Ba2Ir2AlIn7 in P2/m, #10 was studied in r²SCAN, where its average distance from In to its 2 nearest neighbors equals 2.837 Å and its average distance from Al to its 2 nearest neighbors equals 2.393 Å.
Sc3InTi2Zn2N2 in Fmmm, #69 was studied in r²SCAN, where its average distance from In to its 2 nearest neighbors equals 2.370 Å.